Computed values

At the DFT-r2SCAN level, Cd1 O6 Pb2 Pt1 [Cmmm] shows a volume of 14.0 A^3/atom.